Simulation summary

ordered AuSe0.5S0.5 (Cm, #8), at T = 600 K by r2SCAN+rVV10 -> median mean free path of heat-carrying phonons 18 nm, thermal-conductivity-weighted median phonon group velocity 1.5 km/s, median relaxation time of heat-carrying phonons 12 ps
ZnIn2SeS3 (P1, #1), at T = 300 K by r2SCAN+rVV10 -> median mean free path of heat-carrying phonons 100 nm, thermal-conductivity-weighted median phonon group velocity 2.1 km/s, median relaxation time of heat-carrying phonons 43 ps
K2Co3V2O8(OH)2 (C2/m, #12), at T = 300 K by r2SCAN+U -> median mean free path of heat-carrying phonons 31 nm, thermal-conductivity-weighted median phonon group velocity 3.0 km/s, median relaxation time of heat-carrying phonons 9.4 ps
K3AsSe3 (P213, #198), at T = 300 K by r2SCAN+rVV10 -> median mean free path of heat-carrying phonons 8.6 nm, thermal-conductivity-weighted median phonon group velocity 1.5 km/s, median relaxation time of heat-carrying phonons 5.1 ps
CsSmO2 (P63/mmc), at 300 K by DFT-r2SCAN -> median mean free path of heat-carrying phonons 19 nm, thermal-conductivity-weighted median phonon group velocity 2.4 km/s, median relaxation time of heat-carrying phonons 8.6 ps
AgMg2AlS4 (I-42m, #121), at T = 300 K by DFT-r2SCAN -> median mean free path of heat-carrying phonons 29 nm, thermal-conductivity-weighted median phonon group velocity 2.3 km/s, median relaxation time of heat-carrying phonons 15 ps
BaMg2S3 (Immm, #71), at T = 600 K by DFT-r2SCAN -> median mean free path of heat-carrying phonons 3.2 nm, thermal-conductivity-weighted median phonon group velocity 2.7 km/s, median relaxation time of heat-carrying phonons 1.6 ps
Cd2TeSe (P3m1), at 300 K by r2SCAN+rVV10 -> median mean free path of heat-carrying phonons 76 nm, thermal-conductivity-weighted median phonon group velocity 1.5 km/s, median relaxation time of heat-carrying phonons 44 ps
LiPr2OsO6 (P21/c, #14), at T = 600 K by DFT-r2SCAN -> median mean free path of heat-carrying phonons 16 nm, thermal-conductivity-weighted median phonon group velocity 2.6 km/s, median relaxation time of heat-carrying phonons 4.7 ps
LiMnO4 (Cmcm), at 300 K by DFT-r2SCAN -> median mean free path of heat-carrying phonons 6.3 nm, thermal-conductivity-weighted median phonon group velocity 2.4 km/s, median relaxation time of heat-carrying phonons 2.7 ps
ordered CaTe0.2Se0.8 (I4/m, #87), at T = 600 K by r2SCAN+rVV10 -> median mean free path of heat-carrying phonons 17 nm, thermal-conductivity-weighted median phonon group velocity 2.4 km/s, median relaxation time of heat-carrying phonons 6.8 ps
Ti2Pt2AlSb (I-42d, #122), at T = 600 K by DFT-r2SCAN -> median mean free path of heat-carrying phonons 76 nm, thermal-conductivity-weighted median phonon group velocity 2.5 km/s, median relaxation time of heat-carrying phonons 23 ps
AlVO4 (C2/m), at 600 K by DFT-r2SCAN -> median mean free path of heat-carrying phonons 20 nm, thermal-conductivity-weighted median phonon group velocity 4.5 km/s, median relaxation time of heat-carrying phonons 3.7 ps
CrB-type YSi, at T = 300 K by DFT-r2SCAN -> median mean free path of heat-carrying phonons 98 nm, thermal-conductivity-weighted median phonon group velocity 3.5 km/s, median relaxation time of heat-carrying phonons 26 ps
SrSnV2O8 (C2/c, #15), at T = 300 K by DFT-r2SCAN -> median mean free path of heat-carrying phonons 13 nm, thermal-conductivity-weighted median phonon group velocity 2.5 km/s, median relaxation time of heat-carrying phonons 3.9 ps
BiAlRhO6 (P-31c, #163), at T = 300 K by DFT-r2SCAN -> median mean free path of heat-carrying phonons 76 nm, thermal-conductivity-weighted median phonon group velocity 3.2 km/s, median relaxation time of heat-carrying phonons 22 ps
MgNi2O3 (Immm, #71), at T = 600 K by r2SCAN+U -> median mean free path of heat-carrying phonons 94 nm, thermal-conductivity-weighted median phonon group velocity 4.3 km/s, median relaxation time of heat-carrying phonons 20 ps
InSiS3 (P-31m, #162), at T = 600 K by r2SCAN+rVV10 -> median mean free path of heat-carrying phonons 42 nm, thermal-conductivity-weighted median phonon group velocity 3.1 km/s, median relaxation time of heat-carrying phonons 13 ps
KBiW2O8 (C2/c, #15), at T = 600 K by DFT-r2SCAN -> median mean free path of heat-carrying phonons 0.84 nm, thermal-conductivity-weighted median phonon group velocity 1.8 km/s, median relaxation time of heat-carrying phonons 0.76 ps
La2YScSe6 (P21/c, #14), at T = 300 K by r2SCAN+rVV10 -> median mean free path of heat-carrying phonons 8.9 nm, thermal-conductivity-weighted median phonon group velocity 1.6 km/s, median relaxation time of heat-carrying phonons 6.2 ps
Y2TeSe2 (Immm), at 600 K by r2SCAN+rVV10 -> median mean free path of heat-carrying phonons 8.9 nm, thermal-conductivity-weighted median phonon group velocity 2.1 km/s, median relaxation time of heat-carrying phonons 4.4 ps
CuAl5Se8 (F-43m), at 300 K by DFT-r2SCAN -> median mean free path of heat-carrying phonons 76 nm, thermal-conductivity-weighted median phonon group velocity 2.9 km/s, median relaxation time of heat-carrying phonons 23 ps
ordered Zr0.125Ti0.875N (Fm-3m, #225), at T = 600 K by DFT-r2SCAN -> median mean free path of heat-carrying phonons 63 nm, thermal-conductivity-weighted median phonon group velocity 5.1 km/s, median relaxation time of heat-carrying phonons 11 ps
Y2GeO5 (C2/c, #15), at T = 600 K by DFT-r2SCAN -> median mean free path of heat-carrying phonons 9.4 nm, thermal-conductivity-weighted median phonon group velocity 2.8 km/s, median relaxation time of heat-carrying phonons 2.9 ps